1. wurtzite AlN co-doped with Hf on 2.08% of cation sites and C on 2.08% of anion sites, unstressed, disorder represented by a single Al47HfCN47 quasirandom cell: r²SCAN+rVV10 volume per cation site 20.95 Å³, c/a ratio 1.591, mean internal parameter u 0.3840
2. polar orthorhombic ZrO2 (space group 29) with cation-site La at 6.25% and compensating O vacancies on 1.56% of the O sublattice, (001) film, in-plane biaxial strain +1%, a single quasi-random Zr30La2O63 configuration: r²SCAN+rVV10 volume per cation site 35.05 Å³, mean polar displacement of the anions from their fluorite sites 0.263 Å, mean in-plane stress (positive if tensile) 3.9 GPa
3. polar orthorhombic (Pca21) Hf0.5Zr0.5O2 with Gd on 6.25% of the cation sites and F on 3.12% of the anion sites, stress-free, one quasi-random Hf15Zr15Gd2O62F2 cell, uniform polarization reversal with oxygen crossing the cation planes, through Pbcm: r²SCAN+rVV10 (remark: 4f levels left out) volume per cation site (at the transition state) 33.25 Å³, calculated band gap (at the transition state) 4.69 eV
4. wurtzite GaN with Lu on 16.7% of the cation sites, (0001) film at -2% biaxial strain, one quasi-random Ga40Lu8N48 cell, lowest unconstrained path found for polarization reversal in 48 formula units: r²SCAN+rVV10 volume per cation site (at the transition state) 24.10 Å³, c/a ratio (at the transition state) 1.699, calculated band gap (at the transition state) 2.35 eV
5. cation-codoped polar orthorhombic ZrO2 containing Lu (12.5% of cation sites) and Ta (12.5% of cation sites), zero stress, single Zr24Lu4Ta4O64 SQS, homogeneous polarization switching via Pbcm, O ions crossing the cation planes: r²SCAN+rVV10 volume per cation site (at the transition state) 33.10 Å³, calculated band gap (at the transition state) 3.96 eV
6. antipolar ZrO2 (orthorhombic, Pbca, No. 61) with cation-site occupancies of 6.25% Al and 6.25% Y and a compensating O-site vacancy fraction of 3.12%, unstressed, disorder represented by a single Zr28Al2Y2O62 quasirandom cell: r²SCAN+rVV10 volume per cation site 33.56 Å³
7. polar o-HfO2 with 6.25% of the cations replaced by Ti, epitaxial constraint: polar phase (111), biaxial strain -1%, orientation of lowest energy for this phase, 1 SQS, Hf30Ti2O64: r²SCAN+rVV10 volume per cation site 32.41 Å³, mean in-plane stress (positive if tensile) -4.4 GPa
8. polar orthorhombic Hf0.5Zr0.5O2 (space group 29) with cation-site Sc at 6.25% and compensating O vacancies on 1.56% of the O sublattice, (111) film, ε_xx = ε_yy = -3%, single SQS cell (Hf15Zr15Sc2O63), lowest unconstrained switching pathway found, 32 f.u. switched: r²SCAN+rVV10 volume per cation site (at the transition state) 32.80 Å³, calculated band gap (at the transition state) 4.26 eV
9. undoped tetragonal ZrO2 (P42/nmc) with charge-uncompensated vacancies on 6.25% of O sites, supercell of Zr32O60, σ_ij = 0 for all components: r²SCAN+rVV10 volume per cation site 33.26 Å³
10. polar orthorhombic (Pca21) ZrO2 with Ge on 3.12% of the cation sites, stress-free, one quasi-random Zr31GeO64 cell, uniform polarization reversal with oxygen crossing the cation planes, through Pbcm: r²SCAN+rVV10 volume per cation site (at the transition state) 32.85 Å³, calculated band gap (at the transition state) 4.10 eV
11. o-Hf0.5Zr0.5O2 (Pca2₁, polar), (111) film, in-plane biaxial strain -2%, a single quasi-random Hf16Zr16O64 configuration: r²SCAN+rVV10 volume per cation site 32.72 Å³, mean polar displacement of the anions from their fluorite sites 0.300 Å, mean in-plane stress (positive if tensile) -8.8 GPa
12. Ba-doped antipolar orthorhombic Pbca ZrO2 with 6.25% Ba on the cation sites and 3.12% charge-compensating O vacancies on the O sites, unstressed, disorder represented by a single Zr30Ba2O62 quasirandom cell: r²SCAN+rVV10 volume per cation site 34.35 Å³